Calculated properties

DFT-PBE gives LaAgTa₂O₇ (I4̄m2, No. 119) (+1% uniaxial strain along [110]) an energy difference ΔE with respect to the unstrained lattice of 0.657 meV/atom and a uniaxial tensile stress (negative in compression) of 1.542 GPa.

PET-MAD-S 1.6+D3(BJ) (machine-learned potential) gives In₂GaAl₃N₆ (Cm, No. 8) (-1.2% uniaxial strain along [100]) an energy difference ΔE with respect to the unstrained lattice of 1.310 meV/atom and a uniaxial tensile stress (negative in compression) of -2.957 GPa.